Computed values

amorphous SiO2 with 4.1×10¹⁴ OH/cm², reaction O-[C8H11O2Si]* + Hf(NMe2)4 → O-Hf(NMe2)3* + [C8H11O2Si]NMe2 (Hf(NMe2)4 = tetrakis(dimethylamido)hafnium) at a full inhibitor layer of trimethoxy(phenyl)silane (bound by SiPh(OMe)3 + H* → SiC8H11O2* + CH4O; 2.1 per nm²), surface cell area 1.45 nm²; r²SCAN+rVV10 (remark: one patch of a glass that a learned potential made; the slab has a lower form); reacting Si-N distance at the transition state: 1.79 Å; reacting Hf-O distance at the transition state: 2.87 Å; reacting Si-O distance at the transition state: 2.27 Å; reacting Hf-N distance at the transition state: 2.49 Å
amorphous HfO2 with 6.7×10¹⁴ OH/cm², reaction O-[C3H9Si]* + Hf(NMe2)4 → O-Hf(NMe2)3* + [C3H9Si]NMe2 (Hf(NMe2)4 = tetrakis(dimethylamido)hafnium) at a full inhibitor layer of hexamethyldisilazane (bound by SiMe3(NHSiMe3) + H* → SiC3H9* + SiC3H11N; 2.5 per nm²), surface cell area 1.19 nm²; r²SCAN+rVV10 (remark: an unconfirmed saddle; one patch of a glass that a learned potential made; other bonds change too); reacting Si-N distance at the transition state: 2.38 Å; reacting Hf-O distance at the transition state: 2.24 Å; reacting Si-O distance at the transition state: 1.79 Å; reacting Hf-N distance at the transition state: 2.10 Å